Simulation summary

Br-exchanged Si(111):H (one H per top Si atom) with 5.2 H per nm² converted to Br, A = 1.15 nm² per surface cell by r2SCAN+rVV10 (remark: from a provisional projection) → mean ICOHP of the intact back bonds to Si before the modification (surface Si bonded to 1 Br of the added atoms) -5.55 eV, mean ICOHP of the intact back bonds to Si after the modification (surface Si bonded to 1 Br of the added atoms) -5.53 eV